At the DFT-PBEsol level, the (100) surface of Pt2Si (I4/mmm) (3.9 Å film) shows a surface formation energy of 1.80 J/m^2.
At the DFT-PBE level, a (11-20)-oriented surface of YAlO<sub>3</sub> (yttrium orthoaluminate) (R-3c) (8.0 Å thin film) shows a surface formation energy of 1.21 J/m^2.
According to DFT (LDA), a (111)-oriented surface of cuprite-type silver oxide (11.1 Å thin film) (remark: doubtful: it includes the strain energy of another functional's geometry) has a surface formation energy of 0.76 J/m^2.
At the DFT-PBEsol level, a (11-20)-oriented surface of CdAs<sub>2</sub>O<sub>6</sub> (cadmium metaarsenate) (P-31m) (9.8 Å thin film) shows a surface formation energy of 1.15 J/m^2.